Computed values

| Compound | Symmetry | Case | Functional | Remark | log₁₀ ceq (dissolved S atoms per host atom, T = 100 °C) | log₁₀ ceq (dissolved S atoms per host atom, T = 400 °C) | log₁₀ ceq (dissolved S atoms per host atom, T = 800 °C) |
|---|---|---|---|---|---|---|---|
| ZrSi2 | Cmcm, #63 | interstitial S, S takes a site of Si and pushes that atom out, under 1 bar each of H2S and H2, if no compound forms | PBEsol on rescaled r²SCAN geometries | not checked against measurements | -45.9 | -26.4 | -17.2 |
| MoN | Pnma, #62 | interstitial S, S takes a site of N and pushes that atom out, under 1 bar each of H2S and H2, if no compound forms | r²SCAN+rVV10 on rescaled r²SCAN geometries | not checked against measurements; the defect's cell may have distorted, which slightly raises its energy; the small cell strains the interstitial, raising its energy | -59.1 | -34.0 | -22.1 |
| RhSi | Pnma, #62 | interstitial S, under 1 bar each of H2S and H2, if no compound forms | RPBE on rescaled r²SCAN geometries | not checked against measurements | -56.5 | -32.8 | -21.7 |
| Ti5Si3 | P63/mcm | interstitial S, under 1 bar of S2, if no compound forms | r2SCAN meta-GGA | not checked against measurements; beyond the dilute limit, so only a formal value | 44.0 | 21.7 | 11.5 |